Si-I, Pd in an interstitial position
functional: DFT-r2SCAN
remark: may be far off, from a poor partition
Bader charge of the Pd atom in charge state 0: -0.42 e

rutile TiO₂, Pd-for-Ti substitution
functional: DFT-r2SCAN
Bader charge of the Pd atom in charge state 0: 1.60 e
Bader charge of the Pd atom in charge state -1: 1.41 e
Bader charge of the Pd atom in charge state -2: 1.20 e
Bader charge of the Pd atom in charge state -3: 1.05 e
Bader charge of the Pd atom in charge state -4: 0.86 e